First-principles data

O vacancy with 2 N in place of 2 O beside it near the interface of SiO2 on the polar faces of GaN, depth 0.7 Å in a-SiO2 from interface 1 with the Ga face (0001) of GaN by TASK (remark: one site in one model; involves a charge at which two N have bonded as N2 or its anion; the defect moves or rebonds away from this site; includes a wider rearrangement of the stack; its depth differs with its charge; the same calculation in HSE06 missed its lab check) -> thermodynamic charge transition level ε(+3/+1) referenced to the GaN valence band maximum 0.47 eV
C on Ga's site near the interface of Si3N4 on the polar faces of GaN, 3.7 Å into the GaN from interface 1, the Ga face, (0001), of GaN against Si3N4 by TASK (remark: one site in one model; the same calculation in HSE06 missed its lab check) -> thermodynamic charge transition level ε(+2/+1) referenced to the GaN valence band maximum 0.30 eV, thermodynamic charge transition level ε(+1/0) referenced to the GaN valence band maximum 2.34 eV
substitutional N on the O site near the interface of Al2O3 on GaN(0001), Ga-face (0001) GaN against a-Al2O3, interface 1, 1.1 Å into the amorphous side, local environment 2 Al + 1 Ga by DFT (r2SCAN) (remark: one site in one model; the same calculation in HSE06 missed its lab check) -> thermodynamic charge transition level ε(0/-1) referenced to the GaN valence band maximum 1.08 eV
missing N atom near the interface of a HfO2 film on GaN(0001), 4.1 Å into the GaN from interface 1 (Ga-face (0001) GaN against HfO2), site bonded to 4 Ga by TASK (remark: one site in one model; a metastable level in HSE06; the same calculation in HSE06 missed its lab check) -> thermodynamic charge transition level ε(+3/+2) referenced to the GaN valence band maximum 0.16 eV, thermodynamic charge transition level ε(+1/0) referenced to the GaN valence band maximum 2.59 eV, thermodynamic charge transition level ε(0/-1) referenced to the GaN valence band maximum 2.57 eV
Ga vacancy near the interface between Al2SiO5 and GaN(0001), 1.5 Å into the GaN from interface 2 (N-face (000-1) GaN against Al2SiO5), site bonded to 4 N by DFT (r2SCAN) (remark: one site in one model; one charge is only metastable; not converged with the cell's size; the same calculation in HSE06 missed its lab check) -> thermodynamic charge transition level ε(-2/-3) referenced to the GaN valence band maximum 2.46 eV